DFT results

Compound & System & Method & Remark & Result \\
\hline
bare α-Al2O3(0001) & C atom (bonded to 3 C and Pt) of intact adsorbed Pt(MeCp)Me3, coverage 0.73 per nm² & PBEsol ΔSCF on r2SCAN+rVV10 geometries & not checked against measurements & core-level C 1s binding-energy shift (relative to C bonded to 3 C and Pt in gaseous Pt(MeCp)Me3) 0.02 eV \\
Si(100)-(2×1) with two H atoms per dimer, one at each end & C atom (in C3H8N; bonded to 2 H, N and C) of the adsorbed product of the step Si-H* + Hf(NEtMe)4 → Si-NEtMe* + HfH(NEtMe)3, coverage 0.85 × 10¹⁴ cm⁻² & PBEsol ΔSCF on r2SCAN+rVV10 geometries & not checked against measurements; the product may have lower forms & core-level C 1s binding-energy shift (relative to C bonded to 2 H, N and C in gaseous Hf(NEtMe)4) -0.72 eV \\
α-cristobalite SiO2(101) surface with 4.9 single silanol groups per nm² & C atom (bonded to H and 3 C; one of 3 alike) of intact adsorbed Al(iBu)3, coverage 0.61 × 10¹⁴ cm⁻² & r2SCAN ΔSCF on r2SCAN+rVV10 geometries & not checked against measurements & core-level C 1s binding-energy shift (relative to C bonded to H and 3 C in gaseous Al(iBu)3) -0.56 eV; initial-state part of the C 1s shift (relative to C bonded to H and 3 C in gaseous Al(iBu)3) -0.06 eV; final-state (screening) part of the C 1s shift (relative to C bonded to H and 3 C in gaseous Al(iBu)3) -0.50 eV \\
adsorbate-free Ru(0001) & C atom (in C6H6N; bonded to N and 2 C) of the adsorbed product of the step aniline → NHPh* + H* (aniline dissociates at a bond to H), coverage 0.99 × 10¹⁴ cm⁻² & RPBE ΔSCF on r2SCAN+rVV10 geometries & not checked against measurements; the product may have lower forms & core-level C 1s binding-energy shift (relative to C bonded to N and 2 C in gaseous aniline, after adding the adsorbate-free surface's work function) -0.91 eV \\
hydroxylated monoclinic ZrO2(-111), with 4.5 bridging OH per nm² & C atom (in C4H13N2OZr; bonded to 3 H and N; one of 4 alike) of the adsorbed product of the step O-Zr(NMe2)3* + H2O → O-Zr(NMe2)2(OH)* + HNMe2 (earlier: Zr(NMe2)4 binds at O-H and loses NMe2 as HNMe2), coverage 0.75 per nm² & r2SCAN ΔSCF on r2SCAN+rVV10 geometries & not checked against measurements; the product may have lower forms & core-level C 1s binding-energy shift (relative to C bonded to 3 H and N in gaseous Zr(NMe2)4) -0.90 eV; initial-state part of the C 1s shift (relative to C bonded to 3 H and N in gaseous Zr(NMe2)4) 0.22 eV; final-state (screening) part of the C 1s shift (relative to C bonded to 3 H and N in gaseous Zr(NMe2)4) -1.12 eV \\
adsorbate-free Mo(110) & C atom (bonded to 2 O, and to 2 Mo of the surface) of intact adsorbed CO2, coverage 0.89 × 10¹⁴ cm⁻² & PBEsol ΔSCF on r2SCAN+rVV10 geometries & not checked against measurements; at best metastable, as a reacted form is lower & core-level C 1s binding-energy shift (relative to C bonded to 2 O in gaseous CO2, after adding the adsorbate-free surface's work function) -6.90 eV \\
fluorinated monoclinic HfO2(-111) with a surface F density of 18.3 × 10¹⁴ cm⁻² & C atom (bonded to 2 C and N) of intact adsorbed aniline, coverage 0.76 × 10¹⁴ cm⁻² & r2SCAN ΔSCF on r2SCAN+rVV10 geometries & not checked against measurements; the surface is metastable, as it has a lower form; a bond of the surface opens & core-level C 1s binding-energy shift (relative to C bonded to N and 2 C in gaseous aniline) 0.81 eV; initial-state part of the C 1s shift (relative to C bonded to N and 2 C in gaseous aniline) 1.96 eV; final-state (screening) part of the C 1s shift (relative to C bonded to N and 2 C in gaseous aniline) -1.15 eV \\
pristine (010) facet of Pnma NiSi (smallest lattice constant b) & C atom (bonded to 2 O, and to Si of the surface) of intact adsorbed CO2, coverage 0.89 × 10¹⁴ cm⁻² & PBEsol ΔSCF on r2SCAN+rVV10 geometries & not checked against measurements; the thin slab distorts; the surface is metastable, as it has a lower form & core-level C 1s binding-energy shift (relative to C bonded to 2 O in gaseous CO2, after adding the adsorbate-free surface's work function) -6.07 eV \\
Ir(111) slab with a p(2×2) array of O adatoms in threefold fcc positions (¼ monolayer) & C atom (bonded to O and Mo, and to O of the surface) of intact adsorbed Mo(CO)6, coverage 0.98 × 10¹⁴ cm⁻² & r2SCAN ΔSCF on r2SCAN+rVV10 geometries & not checked against measurements; partly dissociated, with a bond stretched by over 18%; at best metastable, as a reacted form is lower; a bond of the surface opens & core-level C 1s binding-energy shift (relative to C bonded to O and Mo in gaseous hexacarbonylmolybdenum, after adding the adsorbate-free surface's work function) -0.84 eV; initial-state part of the C 1s shift (relative to C bonded to O and Mo in gaseous hexacarbonylmolybdenum, after adding the adsorbate-free surface's work function) 1.97 eV; final-state (screening) part of the C 1s shift (relative to C bonded to O and Mo in gaseous hexacarbonylmolybdenum, after adding the adsorbate-free surface's work function) -2.81 eV \\
bare (0001) face of beta-Si3N4 & C atom (bonded to H and 2 C, and to N of the surface) of intact adsorbed pyridine, coverage 0.67 × 10¹⁴ cm⁻² & HSE06 ΔSCF on r2SCAN+rVV10 geometries & not checked against measurements; the surface is metastable, as it has a lower form & core-level C 1s binding-energy shift (relative to C bonded to H and 2 C in gaseous pyridine, 1.39 and 1.39 Å from its heavy neighbours) 0.55 eV \\
clean NiAl(110) & C atom (bonded to 3 H and O) of intact adsorbed SiMe3(OMe), coverage 1.08 × 10¹⁴ cm⁻² & r2SCAN ΔSCF on r2SCAN+rVV10 geometries & not checked against measurements; the hole is probably overscreened in this small cell & core-level C 1s binding-energy shift (relative to C bonded to 3 H and O in gaseous SiMe3(OMe), after adding the adsorbate-free surface's work function) -0.79 eV; final-state (screening) part of the C 1s shift (relative to C bonded to 3 H and O in gaseous SiMe3(OMe), after adding the adsorbate-free surface's work function) -2.35 eV \\
adsorbate-free Cu(111) & C atom (in C2H5S; bonded to 2 H, C and S) of the adsorbed product of the step EtSH → SEt* + H* (EtSH dissociates at a bond to H), coverage 1.14 × 10¹⁴ cm⁻² & r2SCAN ΔSCF on r2SCAN+rVV10 geometries & not checked against measurements; the product may have lower forms & core-level C 1s binding-energy shift (relative to C bonded to 2 H, C and S in gaseous EtSH, after adding the adsorbate-free surface's work function) -2.09 eV; initial-state part of the C 1s shift (relative to C bonded to 2 H, C and S in gaseous EtSH, after adding the adsorbate-free surface's work function) 0.70 eV; final-state (screening) part of the C 1s shift (relative to C bonded to 2 H, C and S in gaseous EtSH, after adding the adsorbate-free surface's work function) -2.79 eV \\
bare TiN(100) & C atom (in C4F6; bonded to 2 F and 2 C; one of 2 alike) of reacted octafluorocyclobutane (split into C4F6 (on Ti) and 2 × F (on Ti)), coverage 0.86 per nm² & RPBE ΔSCF on r2SCAN+rVV10 geometries & not checked against measurements; other products may be lower & core-level C 1s binding-energy shift (relative to C bonded to 2 F and 2 C in gaseous C4F8, after adding the adsorbate-free surface's work function) -3.28 eV \\
SiO2 layer on the 4H-SiC(11-20) surface & C atom (bonded to 4 Si at 1.85 to 2.12 Å; 3.0 Å from the defect's centre; 5.2 Å into the 4H-SiC from the interface) at a C vacancy (charge -2; 3.8 Å into the 4H-SiC from the interface) in a stack & HSE06 ΔSCF & atoms' shifts narrowly missed their lab check; one small model of the interface & core-level C 1s binding-energy shift (relative to the mean line inside the 4H-SiC without the defect) -1.36 eV \\
clean amorphous InGaZnO4 surface & C atom (in C5H5; bonded to H and 2 C, and to In of the surface) of reacted MgCp2 (split into C5H5Mg (on O and Zn) and C5H5 (on In)), coverage 0.86 × 10¹⁴ cm⁻² & r2SCAN ΔSCF on r2SCAN+rVV10 geometries & not checked against measurements; one small patch, and a learned potential made the glass; other products may be lower & core-level C 1s binding-energy shift (relative to C bonded to H, 2 C and Mg in gaseous MgCp2) -0.19 eV; initial-state part of the C 1s shift (relative to C bonded to H, 2 C and Mg in gaseous MgCp2) 1.22 eV; final-state (screening) part of the C 1s shift (relative to C bonded to H, 2 C and Mg in gaseous MgCp2) -1.41 eV \\
clean MgO(100) & C atom (bonded to 3 H and Si; one of 3 alike) of intact adsorbed SiMe3Cl, coverage 0.71 × 10¹⁴ cm⁻² & HSE06 ΔSCF on r2SCAN+rVV10 geometries & not checked against measurements; at best metastable, as a reacted form is lower & core-level C 1s binding-energy shift (relative to C bonded to 3 H and Si in gaseous SiMe3Cl) -0.73 eV \\